DFT results

We ran r2SCAN meta-GGA on ordered InP0.2As0.8 (space group Cm) and found that its unit-cell edge length a is 14.23 Å, its lattice parameter b is 4.294 Å, its unit-cell parameter c is 10.51 Å, its ρ_calc is 5.380 g/cm³, its mean distance to the closest neighbouring atom is 2.612 Å and its β angle of the conventional unit cell is 119.5 °.